Calculated properties

ωB97M-V/SMD//B3LYP-D4 run on aqueous oxidation of the Si-Si bond of SiH(OH)-Si on an edge of a ten-atom cage cut from silicon and capped with H, as on a (100) face (a cluster model of silicon) by peracetic acid, 3 further explicit waters, etchant at 1 mol/L, multistep oxidation (remark: this method missed its lab check; a lower path may exist) finished: Δ‡G at 25 °C (greatest increase from the reactants or any preceding local minimum) = 78.5 kJ/mol, log10(k_Eyring/s⁻¹) per bond at 25 °C with 1 mol/L etchant = -1.0, log10 of the dilute-limit bimolecular TST rate constant per bond in M⁻¹ s⁻¹ at 25 °C = -1.0
ωB97M-V/SMD//B3LYP-D4 run on the aqueous cleavage of the B-N bond of B(OH)2-NHB(NH2)2 (a cluster model of boron nitride) by F⁻, 3 further explicit waters, etchant at 1 mol/L, an alternative to the lowest path found, associative path (remark: this method missed its lab check) finished: Δ‡G at 25 °C (greatest increase from the reactants or any preceding local minimum) = 82.3 kJ/mol
ωB97M-V/SMD//B3LYP-D4 run on reaction of Sn(OH)₃-NHSn(OH)₃ (a model cluster for the oxidized tin nitride surface) with H₂O₂ in water that breaks the Sn–N bond without O–O cleavage, 3 further explicit waters, etchant at 1 mol/L, an alternative to the lowest path found, a path on which the metal first binds the new group (remark: this method missed its lab check; the metal has fewer neighbors than in many solids, so may react far more easily than its film; the metal may hold too few waters; ωB97M-V's barriers on metals are below measured ones; forms with a further bridge, which can be much lower, were left out) finished: Δ‡G at 25 °C (greatest increase from the reactants or any preceding local minimum) = 120.4 kJ/mol
ωB97M-V/C-PCM//B3LYP-D4 run on H₂PO₄⁻-induced Si–O bond scission in Si(OSiH₃)₂(CH₃)–OSiH₃ (low-k OSG cluster model) in aqueous solution, 3 further explicit waters, etchant at 1 mol/L, associative path (remark: this method missed its lab check) finished: Δ‡G at 25 °C (greatest increase from the reactants or any preceding local minimum) = 66.9 kJ/mol, log10(k_Eyring/s⁻¹) per bond at 25 °C with 1 mol/L etchant = 1.1
r2SCAN-D4/SMD//B3LYP-D4 run on H₃O⁺-mediated Si–O bond hydrolysis in Si(OH)₃–OSiH₃ (SiO₂ cluster model) in aqueous solution, 3 further explicit waters, etchant at 1 mol/L, associative path (remark: this method missed its lab check; probably too high, as the hydronium must stay beside the bond) finished: Δ‡G at 25 °C (greatest increase from the reactants or any preceding local minimum) = 81.3 kJ/mol, log10(k_Eyring/s⁻¹) per bond at 25 °C with 1 mol/L etchant = -1.5
ωB97M-V/C-PCM//B3LYP-D4 run on aqueous cleavage of the Si-H bond of Si(BH3⁻)(SiH3)(OH)-H (a cluster model of silicon with boron) by HF2⁻, 3 further explicit waters, etchant at 1 mol/L, direct path with no adduct (remark: this method missed its lab check; continuum solvation is poor at so high a charge) finished: Δ‡G at 25 °C (greatest increase from the reactants or any preceding local minimum) = 105.1 kJ/mol, log10(k_Eyring/s⁻¹) per bond at 25 °C with 1 mol/L etchant = -5.6
ωB97M-V/SMD//B3LYP-D4 run on B–N bond cleavage in B(OH)₂-NHSiH₃ (a cluster model of SiBN) by F⁻ in aqueous solution, 3 further explicit waters, etchant at 1 mol/L, associative path (remark: this method missed its lab check) finished: Δ‡G at 25 °C (greatest increase from the reactants or any preceding local minimum) = 72.5 kJ/mol, log10(k_Eyring/s⁻¹) per bond at 25 °C with 1 mol/L etchant = 0.1, log10 of the dilute-limit bimolecular TST rate constant per bond in M⁻¹ s⁻¹ at 25 °C = 0.1
ωB97M-V/C-PCM//B3LYP-D4 run on the aqueous cleavage of the Si-O bond of Si(OH)3-OSiH3 (a cluster model of SiO2) by HF, 4 further explicit waters, etchant at 1 mol/L, associative path (remark: this method missed its lab check) finished: Δ‡G at 25 °C (greatest increase from the reactants or any preceding local minimum) = 69.6 kJ/mol, log10(k_Eyring/s⁻¹) per bond at 25 °C with 1 mol/L etchant = 0.6
PBE0-D3(BJ)/SMD//B3LYP-D4 run on cleavage of the Al–Sb bond by HF in water for the Al(OH)₂(H₂O)-SbH₂ cluster model of AlSb, 3 further explicit waters, etchant at 1 mol/L, a path on which the metal first binds the new group (remark: this method missed its lab check; the metal has fewer neighbors than in many solids, so may react far more easily than its film; the metal may hold too few waters; ωB97M-V's barriers on metals are below measured ones) finished: Δ‡G at 25 °C (greatest increase from the reactants or any preceding local minimum) = 41.9 kJ/mol, log10(k_Eyring/s⁻¹) per bond at 25 °C with 1 mol/L etchant = 5.4
PBE0-D3(BJ)/SMD//B3LYP-D4 run on Si–H bond-breaking reaction of SiGe with HF in aqueous media (cluster model: Si(GeH₃)₂(OH)–H), 3 further explicit waters, etchant at 1 mol/L, associative path (remark: this method missed its lab check) finished: Δ‡G at 25 °C (greatest increase from the reactants or any preceding local minimum) = 63.3 kJ/mol, log10(k_Eyring/s⁻¹) per bond at 25 °C with 1 mol/L etchant = 1.7
PBE0-D3(BJ)/SMD//B3LYP-D4 run on breaking of the Si–H bond in Si(OH)₃-H by aqueous OH⁻, 3 further explicit waters, etchant at 1 mol/L, associative path (remark: this method missed its lab check) finished: Δ‡G at 25 °C (greatest increase from the reactants or any preceding local minimum) = 51.2 kJ/mol, log10(k_Eyring/s⁻¹) per bond at 25 °C with 1 mol/L etchant = 3.8
ωB97M-V/SMD//B3LYP-D4 run on Ge–Si bond cleavage in GeH₂(OH)-SiH₃ (a cluster model of SiGe) by F⁻ in aqueous solution, 3 further explicit waters, etchant at 1 mol/L, an alternative to the lowest path found, direct path with no adduct (remark: this method missed its lab check; rough, as a constrained structure stands in for a saddle; ωB97M-V's barriers for Ge and SiGe are far above those from measured etch rates) finished: Δ‡G at 25 °C (greatest increase from the reactants or any preceding local minimum) = 136.4 kJ/mol
ωB97M-V/SMD//B3LYP-D4 run on aqueous-phase hydrolysis of the Si-O linkage by water in the Si(OSiH₃)₂Cl-OSiH₃ cluster representing SiO₂, 3 further explicit waters, in pure water, associative path (remark: this method missed its lab check) finished: Δ‡G at 25 °C (greatest increase from the reactants or any preceding local minimum) = 67.0 kJ/mol, log10(k_Eyring/s⁻¹) per bond at 25 °C in pure water = 1.1
LC-ωPBE-D3(BJ)/SMD//B3LYP-D4 run on HCl-mediated splitting of the Ga–O bond in the Ga(OH)₂(H₂O)-OSi(OH)₃ cluster model of gallium silicate in aqueous media, 3 further explicit waters, etchant at 1 mol/L, its parts already together, a path on which the metal first binds the new group (remark: this method missed its lab check; the metal has fewer neighbors than in many solids, so may react far more easily than its film; the metal may hold too few waters; ωB97M-V's barriers on metals are below measured ones; forms with a further bridge, which can be much lower, were left out) finished: Δ‡G at 25 °C (greatest increase from the reactants or any preceding local minimum) = 31.4 kJ/mol, common logarithm of the transition-state theory (TST) rate per bond per second with 1 molar pre-associated etchant at 25 °C = 7.3
PBE0-D3(BJ)/SMD//B3LYP-D4 run on Si-O bond cleavage in Si(OH)₃-OH by HCl in aqueous solution, 3 further explicit waters, etchant at 1 mol/L, its parts already together, associative path (remark: this method missed its lab check) finished: Δ‡G at 25 °C (greatest increase from the reactants or any preceding local minimum) = 78.8 kJ/mol, common logarithm of the transition-state theory (TST) rate per bond per second with 1 molar pre-associated etchant at 25 °C = -1.0
r2SCAN-D4/SMD//B3LYP-D4 run on the aqueous oxidation of the Si-Si bond of Si(AsH2)(SiH3)(OH)-SiH3 (a cluster model of silicon with arsenic) by HO2⁻, 3 further explicit waters, etchant at 1 mol/L, multistep oxidation (remark: this method missed its lab check) finished: Δ‡G at 25 °C (greatest increase from the reactants or any preceding local minimum) = 36.9 kJ/mol, log10(k_Eyring/s⁻¹) per bond at 25 °C with 1 mol/L etchant = 6.3
ωB97M-V/SMD//B3LYP-D4 run on reaction of the HF₂⁻ anion with Si(CH₃)₃–NHSiH₃ (model compound for SiCN) that cleaves the Si–N linkage in water, 3 further explicit waters, etchant at 1 mol/L, associative path (remark: this method missed its lab check; ωB97M-V's Si-N barriers are far below those from measured etch rates) finished: Δ‡G at 25 °C (greatest increase from the reactants or any preceding local minimum) = 76.6 kJ/mol, log10(k_Eyring/s⁻¹) per bond at 25 °C with 1 mol/L etchant = -0.6, log10 of the dilute-limit bimolecular TST rate constant per bond in M⁻¹ s⁻¹ at 25 °C = -0.6
DLPNO-CCSD(T)/CBS//B3LYP-D4 plus ωB97M-V/SMD solvation run on Si–F bond-breaking reaction in the aqueous acid hydrolysis of Si(OH)F₂-F by H₃O⁺, 3 further explicit waters, etchant at 1 mol/L, associative path (remark: this method missed its lab check; probably too high, as the hydronium must stay beside the bond) finished: Δ‡G at 25 °C (greatest increase from the reactants or any preceding local minimum) = 90.6 kJ/mol, log10(k_Eyring/s⁻¹) per bond at 25 °C with 1 mol/L etchant = -3.1
r2SCAN-D4/SMD//B3LYP-D4 run on aqueous oxidation of the Si-Si bond of SiH-Si under the dimer of a nine-atom cage cut from Si(100) and capped with H (a cluster model of silicon) by H2O2, 3 further explicit waters, etchant at 1 mol/L, multistep oxidation (remark: this method missed its lab check) finished: Δ‡G at 25 °C (greatest increase from the reactants or any preceding local minimum) = 79.0 kJ/mol, log10(k_Eyring/s⁻¹) per bond at 25 °C with 1 mol/L etchant = -1.0
LC-ωPBE-D3(BJ)/SMD//B3LYP-D4 run on the aqueous cleavage of the Si-Si bond of SiH(OSiH3)2-SiH3 (a cluster model of silicon's native oxide) by F⁻, 3 further explicit waters, etchant at 1 mol/L, an alternative to the lowest path found, associative path (remark: this method missed its lab check; rough, as a constrained structure stands in for a saddle) finished: Δ‡G at 25 °C (greatest increase from the reactants or any preceding local minimum) = 73.6 kJ/mol
r2SCAN-D4/SMD//B3LYP-D4 run on the aqueous cleavage of the Si-Si bond of SiH(OSiH3)(SiH3)-SiH3 (a cluster model of silicon's native oxide) by OH⁻, 3 further explicit waters, etchant at 1 mol/L, associative path (remark: this method missed its lab check; rough, as its top isn't a saddle) finished: Δ‡G at 25 °C (greatest increase from the reactants or any preceding local minimum) = 32.0 kJ/mol, log10(k_Eyring/s⁻¹) per bond at 25 °C with 1 mol/L etchant = 7.2
LC-ωPBE-D3(BJ)/SMD//B3LYP-D4 run on silicon nitride wet-etch step in which water, aided by H₃PO₄, cleaves the Si-N bond of the model cluster Si(NH₂)₃-NHSi(NH₂)₃ in aqueous solution, 3 further explicit waters, etchant at 1 mol/L, an alternative to the lowest path found, associative path (remark: this method missed its lab check; ωB97M-V's Si-N barriers are far below those from measured etch rates) finished: Δ‡G at 25 °C (greatest increase from the reactants or any preceding local minimum) = 48.6 kJ/mol
PBE0-D3(BJ)/SMD//B3LYP-D4 run on H₃PO₄-mediated Si–O bond scission in aqueous Si(OH)₃-OAl(OH)₂(H₂O) (a molecular model of aluminum silicate), 3 further explicit waters, etchant at 1 mol/L, associative path (remark: this method missed its lab check; the metal has fewer neighbors than in many solids, so may react far more easily than its film; the metal may hold too few waters; forms with a further bridge, which can be much lower, were left out) finished: Δ‡G at 25 °C (greatest increase from the reactants or any preceding local minimum) = 60.8 kJ/mol, log10(k_Eyring/s⁻¹) per bond at 25 °C with 1 mol/L etchant = 2.1
ωB97M-V/SMD//B3LYP-D4 run on the aqueous cleavage of the Hf-O bond of Hf(OH)2F-OHf(OH)3 (a cluster model of HfO2) by HCl, 3 further explicit waters, etchant at 1 mol/L, its parts already together, a path on which the metal first binds the new group (remark: this method missed its lab check; the metal has fewer neighbors than in many solids, so may react far more easily than its film; the metal may hold too few waters; ωB97M-V's barriers on metals are below measured ones; forms with a further bridge, which can be much lower, were left out) finished: Δ‡G at 25 °C (greatest increase from the reactants or any preceding local minimum) = 57.3 kJ/mol, common logarithm of the transition-state theory (TST) rate per bond per second with 1 molar pre-associated etchant at 25 °C = 2.8